First-principles data

Compound & Symmetry & Case & Theory & Remark & Result \\
\hline
D022 Ni3Ta & I4/mmm & - & LAK & - & DOS near E_F (about ±0.2 eV) 0.360 states/eV per atom; Fermi-surface average of v_F 4.556 10⁵ m/s \\
CSi7 & P-4m2, no. 115 & - & GFN1-xTB (tight binding) & - & DOS near E_F (about ±0.2 eV) 0.041 states/eV per atom; Voigt–Reuss–Hill shear modulus 54.42 GPa; polycrystalline Young's modulus (Hill) 139.6 GPa; elastic stiffness constant C11 193.2 GPa; elastic stiffness constant C12 53.95 GPa; elastic stiffness constant C13 78.75 GPa \\
Ag2In2NF & P4mm, no. 99 & at 10 GPa & DFT-LDA & - & DOS near E_F (about ±0.2 eV) 0.129 states/eV per atom \\
Mn2PCl & P3m1 & spins ferromagnetic & DFT (PBEsol) & - & DOS near E_F (about ±0.2 eV) 0.700 states/eV per atom; Fermi-surface average of v_F 1.399 10⁵ m/s; spin polarization ratio near the Fermi energy -77.22 %; largest local spin magnetic moment μ_spin 3.587 Bohr magnetons \\
D022 VNi3 & I4/mmm & at 6 GPa & PBE+D2 & - & DOS near E_F (about ±0.2 eV) 0.636 states/eV per atom; Fermi-surface average of v_F 2.820 10⁵ m/s \\
ordered HgS0.2Te0.8 & R3m, no. 160 & on the lattice of Cd5STe4 & DFT (PBE) & doubtful & DOS near E_F (about ±0.2 eV) 0.056 states/eV per atom \\
InSn & Cmme & -3% biaxial strain in the (100) plane & r2SCAN meta-GGA & doubtful: the k-mesh, or the interpolation on it, may be too coarse & DOS near E_F (about ±0.2 eV) 0.495 states/eV per atom; Fermi-surface average of v_F 10.29 10⁵ m/s \\
ordered AuIn0.5Al1.5 & Fmm2, no. 42 & - & optB88-vdW & - & DOS near E_F (about ±0.2 eV) 0.354 states/eV per atom \\